Simulation summary

wurtzite GaN, Ge(Ga)–Vac(Ga), charge 0, spin 1, about C1 symmetry, nucleus: Ga with 4 N at 1.92 to 1.95 Å, 1.92 Å from the atom with the most spin, the higher in isotropic coupling's size of 2 such
functional: r2SCAN on HSE06 geometries
remark: the isotropic part lacks core polarization; in a test radical the isotropic part was over 25% off the all-electron value
⁶⁹Ga isotropic hyperfine coupling: -52.8 MHz
⁶⁹Ga anisotropic hyperfine parameter b (A∥ = a + 2b): 0.49 MHz

β-Ga2O3 (C2/m, #12), N(O)–H(i), charge +1, spin 1/2, on the O site with 3 Ga at a mean 1.87 Å, about C1 symmetry, nucleus: Ga with 3 O at 1.80 to 1.94 Å and 1 N at 1.87 Å, 1.87 Å from the atom with the most spin
functional: DFT-HSE06
remark: this charge is never the stable one; the isotropic part lacks core polarization
⁶⁹Ga isotropic hyperfine coupling: -139 MHz
⁶⁹Ga anisotropic hyperfine parameter b (A∥ = a + 2b): 3.02 MHz